Computed values

When the reaction Hf(NMe2)4 → HfC8H24N4(H)* (in which the surface's O-H bond parts, with what it took from the surface in brackets; Hf(NMe2)4 = tetrakis(dimethylamido)hafnium) at a full inhibitor layer of methanesulfonic acid (bound by MeSO3H + OH* → CH3SO3* + H2O; 4.2 per nm²) on a-HfO2 with an OH site density of 6.7 sites/nm² (1.19 nm² supercell) is calculated with HSE06-D3(BJ)//r²SCAN+rVV10 (remark: not checked against measurements; a product has no bond to the surface, and might desorb; one patch of a glass that a learned potential made; other bonds change too), the ΔE_rxn (separated reactants → adsorbed products) is -0.72 eV.
We ran PBEsol on Ru substituting for Al at the Σ5 (310)[001] symmetric tilt grain boundary in CsCl-type NiAl (1.29 solute atoms per nm²) (remark: not checked against measurements) and found that its E_seg (best site, relative to the matching site in bulk NiAl, negative if bound) is -0.59 eV.
When a parallel bilayer of MoSe2 in AbA BcB stacking (at -1% biaxial strain, sites lettered from the bottom, anions in capitals) is calculated with optB86b-vdW (remark: not checked against measurements; sensitive to the choice of valence shells), the interlayer gap Δz between the interfacial atomic planes is 3.188 Å.
We ran LAK on r²SCAN geometries on a Zn atom (bonded to 5 O at 1.94 to 2.48 Å) in a-In-Zn-O (cation ratio In:Zn = 1:1) (defect-free quenched configuration #4) (remark: such values missed their lab check; a learned potential made the glass) and found that its ⁶⁷Zn quadrupole coupling constant (C_Q) is 16.0 MHz.
We ran PBEsol on wurtzite GaN alloyed with Mg and Ge at 16.7% and 16.7% of the cation sites, respectively (unstressed, disorder represented by a single Ga32Mg8Ge8N48 quasirandom cell) (remark: not checked against measurements) and found that its static dielectric constant in the c-plane, strain-clamped is 10.29 and its ε∥(0) for E ∥ c at fixed strain is 11.34.
When Mo3CoB3 (space group Cmcm) (r²SCAN geometry, a < b < c setting) is calculated with r2SCAN, the product of bulk resistivity and electron mean free path for current along a, with constant mean free path is 14.3 ×10⁻¹⁶ Ω m², the b-axis ρ₀λ figure of merit in the constant-mean-free-path approximation is 22.1 ×10⁻¹⁶ Ω m², the ρ₀λ product along c (constant mean free path approximation) is 13.1 ×10⁻¹⁶ Ω m² and the ρλ (constant λ, from direction-averaged σ) is 15.6 ×10⁻¹⁶ Ω m².
We ran transition-state theory on optB88-vdW//r²SCAN+rVV10 on aniline adsorbed on bare tetragonal W2N(001), of the β-Mo2N type (1.46 nm² supercell) (remark: not checked against measurements; its electronic state is in doubt; the slab has a lower form) and found that its Arrhenius activation energy Ea,des for desorption of the intact molecule, T = 250 °C is 2.97 eV, its lg(k_des/s⁻¹), molecular desorption, T = 150 °C is -16.3, its lg(k_des/s⁻¹), molecular desorption, T = 250 °C is -9.5, its lg(k_des/s⁻¹), molecular desorption, T = 350 °C is -5.0 and its lg(k_des/s⁻¹), molecular desorption, T = 450 °C is -1.7.
We ran PBE0-D3(BJ)//ωB97X-D3(BJ) on the gas-phase dissociative ionization e⁻ + MoF5(NHtBu) → MoF4(NHtBu) + F⁺ + 2 e⁻ (remark: not checked against measurements) and found that its thermochemical threshold at 0 K is 20.56 eV.
When wurtzite Al0.75Sc0.25N with Zn on 4.17% of the cation sites and Hf on 4.17% of the cation sites (stress-free, one quasi-random Al32Sc12Hf2Zn2N48 cell) is calculated with HSE06 (remark: the same calculation in r2SCAN+rVV10 missed its lab check), the ε∞ perpendicular to c is 4.76 and the εzz^∞ (z ∥ c) is 4.98.
When a 4-layer stack of InSe in AbbA BccB CbbC BccB stacking (sites lettered from the bottom, anions in capitals) is calculated with r²SCAN+rVV10, the a (fixed at the monolayer value) is 4.005 Å.
When Lu3Ru2Ge3 (space group Cmcm) (r2SCAN structure, axes a < b < c) is calculated with LAK + Boltzmann transport with a constant mean free path (remark: the same calculation in r2SCAN missed its lab check; so anisotropic that a polycrystal's value can lie far from the mean), the effective carrier density derived from the magnitude of the averaged Hall coefficient at 295 K is 0.983 ×10²² cm⁻³ and the ratio of Hall mobility to mean free path (in nm) at 295 K is 1.91 cm² V⁻¹ s⁻¹.
When an unsupported 1.01-nm-thick nanosheet with (0001) faces, made of tantalum mononitride (TaN) (space group P-6m2) (7 atomic planes thick, tantalum outermost on each side) is calculated with RPBE on rescaled r²SCAN geometries (remark: not checked against measurements), the excess energy with respect to bulk at 0 K with metallic tantalum as the reference for surplus atoms is 0.401 eV/atom and the nominal-area surface energy γ (0 K, excess atoms at the chemical potential of bulk Ta metal) is 2.96 J m⁻².
When an O atom (bonded to 3 In and 1 Ga; 3.01 Å from the defect) at an O vacancy (charge +2; the missing O was bonded to 1 Ga and 2 Zn; nearest metals Ga at 2.0 Å, Zn at 2.1 Å, Zn at 2.7 Å, Ga at 3.1 Å and Ga at 3.1 Å) in a-InGaZnO4 obtained at a quenching rate of 3 K ps⁻¹ is calculated with LAK on r²SCAN geometries (remark: such values missed their lab check; a learned potential made the glass; the structure isn't a minimum in HSE06; includes a lasting rearrangement of the glass), the ¹⁷O QCC (C_Q) is -2.11 MHz.
When the reactant complex of the gas-phase reaction Mo(MeCp)(CO)(NO) + Si(OH)(NH2)3 → MoH(OSi(NH2)3)(MeCp)(CO)(NO) (singlet; second reactant: a molecular model of a silanol on nitride; surface modeled: silicon nitride) is calculated with PW6B95-D3(BJ)//ωB97X-D3(BJ) (remark: not checked against measurements), the enthalpy change from the free reactants at 298 K is -155.5 kJ mol⁻¹.
When the sixth transition state in the aqueous cleavage of the Si-N bond of Si(NH2)3-N(SiH3)2 (a cluster model of silicon nitride) by water (helped by NH4⁺) (3 further explicit waters, etchant at 1 mol/L, associative path; at this point: H transfer) is calculated with B3LYP-D4/C-PCM, the Si–N distance to the leaving group is 2.016 Å and the imaginary frequency (absolute value) is 1006 cm⁻¹.
When Al interstitial in a-La2Si2O7 (q = +3, cell-to-cell mean) is calculated with PBEsol on r²SCAN geometries (remark: not checked against measurements; a learned potential made the glass; a lower path may be missing), the migration barrier over 10 Å from the lowest-energy site is 3.22 eV.
We ran HSE06 on ZrCu2Cd (space group Fm-3m) (r2SCAN-relaxed structure) and found that its ⟨vF⟩ is 6.84 ×10⁵ m/s.
We ran r2SCAN on Ti interstitial at the Lomer dislocation in elemental silicon (Si) (space group Fd-3m) (Burgers vector 1/2⟨110⟩, line along ⟨110⟩, glide plane (001), core structure: 5/7 ring, one defect per 15.4 Å of line) (remark: the crystal between the cell's cores is strongly sheared) and found that its shortest interatomic distance from Ti in the bulk crystal (charge state +1) is 2.47 Å, its Löwdin atomic charge on Ti in the bulk (q = +1) is 0.51 e and its m_Hirshfeld(Ti) in the bulk, q = +1 is 1.41 μ_B.
When Li_Ga–F_O in beta-gallia (space group C2/m) (charge-state-specific ground-state geometry) is calculated with HSE06 (remark: not checked against measurements), the relaxation volume for q = +1, EF at the VBM is 3.2 Å³ and the V_rel (q = +1, EF = CBM) is 10.6 Å³.
When gaseous Bi(vinyl) (name: vinylbismuth) is calculated with B2GP-PLYP-D3(BJ)//ωB97X-D3(BJ) (remark: the singlet is spin-contaminated, so the true gap is probably about twice this), the singlet energy relative to the triplet (without ZPE) is 0.30 eV.
We ran ωB97M-V/SMD//B3LYP-D4 on the second transition state in the aqueous cleavage of the Si-Sb bond of SiH2(OH)-SbH2 (a cluster model of antimony-doped silicon) by F⁻ (3 further explicit waters, etchant at 1 mol/L, associative path; at this point: Si-Sb breaks) and found that its Si-Sb Wiberg bond order (bond to the leaving group) is 0.34, its charge of the central Si in Knizia's intrinsic atomic orbital scheme is 1.29 e and its IAO charge on the leaving Sb is -0.48 e.
When Ge (Fd-3m) with Bi on 0.781% of the Ge sites (3.4×10²⁰ cm⁻³) (periodic array of neutral dopants, at the undoped r2SCAN lattice, no spin-orbit coupling, conduction band edge taken at L) is calculated with r2SCAN (remark: the same calculation in HSE06 missed its lab check; the sampled k-points may miss some valleys), the Fermi level position above the VBM is 0.716 eV, the doping-induced increase in optical bandgap is 0.351 eV, the optical m* for n-type carriers is 0.149 m0 and the intraband plasma frequency is 1.78 eV.
When the reaction CH3O3S* → CH3O2S* + O* at a full inhibitor layer of methanesulfonic acid (bound by MeSO3H → CH3SO3* + ½ H2; 5.4 per nm²) on clean (111) surface of copper (1.48 nm² supercell) is calculated with transition-state theory on r²SCAN+rVV10 (remark: this method missed its lab check on layers' densities and losses; other bonds change too; the initial surface has a lower form), the kB T² d ln k_fwd/dT at 250 °C is 1.63 eV, the forward log10 A (A in s⁻¹, 250 °C) is 13.4, the common logarithm of the forward-reaction rate coefficient in s⁻¹ at 250 °C is -2.4 and the lg(rf / s⁻¹) per site, reverse reaction excluded, T = 250 °C is -2.4.
When the reaction H2O* + O* → 2 OH* on Ru(0001) precovered with 11.8 O per nm² (surface cell area 1.02 nm²) is calculated with r²SCAN+rVV10//rev-vdW-DF2 (remark: the same calculation in rev-vdW-DF2 missed its lab check on clean surfaces' barriers), the activation barrier for the back reaction starting from separately adsorbed products is 0.45 eV and the change in transition-state energy from the clean surface, with both energies relative to the gas is 1.18 eV.